First-principles data

RPBE//rev-vdW-DF2 run on reaction Ru(Me-amd)2(CO)2* → Ru(Me-amd)2(CO)* + CO* on Ru(0001) precovered with 5.7 NH per nm², 1.59 nm² cell, Me-amd: N,N'-dimethylacetamidinate (remark: the clean surface was searched harder than the layer; it binds differently on the clean surface) finished: energy of the transition state less that on the clean surface, both relative to the gas = 1.62 eV
rev-vdW-DF2 run on the reaction Si3H8* → SiH3SiH2* + SiH3* on Si-terminated tetragonal MoSi2(112) precovered with 3.6 (Cp) per nm², 1.65 nm² cell (remark: this method missed its lab check on clean surfaces' barriers; the barrier may be too high, as the path starts above the reactants' lowest state; the layer rearranges into a higher form than its reference, and a lower one may exist; the search may have missed a lower arrangement of the layer; the clean surface's cell may differ in width) finished: energy of the transition state less that on the clean surface, both relative to the gas = 1.26 eV
r²SCAN+rVV10//rev-vdW-DF2 run on SiH2Cl2(ads) → SiH2Cl(ads) + Cl(ads) on TaSi2(10-12) (Si termination, Si precoverage 11.8 nm⁻²), lateral cell area: 1.53 nm² (remark: the same calculation in rev-vdW-DF2 missed its lab check on clean surfaces' barriers; it binds differently on the clean surface) finished: energy of the transition state less that on the clean surface, both relative to the gas = 0.89 eV
RPBE//rev-vdW-DF2 run on the reaction chd* → cyclo[CH2CHCHCHCHCH]* + H* on Rh(111) precovered with 11.9 H per nm², 1.01 nm² cell, chd: 1,3-cyclohexadiene (remark: the clean surface's value is doubtful) finished: energy of the transition state less that on the clean surface, both relative to the gas = 0.82 eV
optB88-vdW//rev-vdW-DF2 run on loss of one O atom from adsorbed MoOCl4 to the Mo(321) surface, leaving MoCl4* and O*, at a silicon precoverage of 5.4 atoms per nm², lateral cell area: 1.11 nm² (remark: the same calculation in rev-vdW-DF2 missed its lab check on clean surfaces' barriers; the barrier may be too high, as the path starts above the reactants' lowest state; the clean surface's value is doubtful; further bonds break past the saddle) finished: energy of the transition state less that on the clean surface, both relative to the gas = 2.71 eV
RPBE//rev-vdW-DF2 run on SiH2I2(ads) → SiHI2(ads) + H(ads) on Si-terminated NiSi2(111), CO-precovered at 7.8 nm⁻², lateral cell area: 1.15 nm² (remark: the layer has a lower arrangement that the search missed; the surface itself rearranges; counts from the reactant's rearranged layer; the top may be too high, as its layer is in a higher form than the reactant's; the layer is metastable; it binds differently on the clean surface) finished: energy of the transition state less that on the clean surface, both relative to the gas = 0.36 eV
rev-vdW-DF2 run on Ti(CH3)Cl3* dissociation to Ti(CH2)Cl3* + H* over Ti-precovered (17.6 nm⁻²), Si-terminated C54-TiSi2(111), lateral cell area: 1.36 nm² (remark: this method missed its lab check on clean surfaces' barriers; the program warned about an electronic state; the clean surface was searched harder than the layer; the clean surface's value is doubtful) finished: energy of the transition state less that on the clean surface, both relative to the gas = -5.00 eV
rev-vdW-DF2 run on reaction CO* → C* + O* on Si-terminated NbSi2(10-12) precovered with 11.7 O per nm², lateral cell area: 1.53 nm² (remark: this method missed its lab check on clean surfaces' barriers; the layer has a lower arrangement that the search missed; the surface itself rearranges; may include a further rebuilding of the surface) finished: energy of the transition state less that on the clean surface, both relative to the gas = -0.61 eV
optB88-vdW//rev-vdW-DF2 run on reaction Pt(CH3)3(Cp)* → Pt(cyclo[CCHCHCHCH])(CH3)3* + H* on Si-terminated PtSi(011) (axes b < a < c) precovered with 5.7 I per nm², lateral cell area: 1.58 nm² (remark: the same calculation in rev-vdW-DF2 missed its lab check on clean surfaces' barriers; the layer rearranges into a higher form than its reference, and a lower one may exist; it binds differently on the clean surface) finished: energy of the transition state less that on the clean surface, both relative to the gas = 1.54 eV
RPBE//rev-vdW-DF2 run on the reaction Ir(C2H4)2(acac)* → Ir(C2H4)(acac)* + C2H4* on Ir(111) precovered with 2.5 acac per nm², 1.61 nm² cell, acac: acetylacetonate (remark: the barrier may be far too high, as the path may not begin at the reactant's lowest pose; it binds differently on the clean surface; the clean surface's value is doubtful) finished: energy of the transition state less that on the clean surface, both relative to the gas = 4.18 eV
RPBE//rev-vdW-DF2 run on the reaction Ni(dmap)2* → Ni(CH3N(CH3)CHCH(CH3)O)(dmap)* + H* on Ni/Si-terminated NiSi(111) precovered with 2.6 H per nm², 1.54 nm² cell, dmap: 1-dimethylamino-2-propoxide (remark: the clean surface was searched harder than the layer; further bonds break past the saddle) finished: energy of the transition state less that on the clean surface, both relative to the gas = 0.57 eV
r²SCAN+rVV10//rev-vdW-DF2 run on reaction Co(EtCp)2* → Co(cyclo[C(CHCH3)CHCHCHCH])(EtCp)* + H* on Si-terminated CoSi2(111) precovered with 16.1 Si per nm², lateral cell area: 1.49 nm² (remark: the same calculation in rev-vdW-DF2 missed its lab check on clean surfaces' barriers; it binds differently on the clean surface) finished: energy of the transition state less that on the clean surface, both relative to the gas = 0.05 eV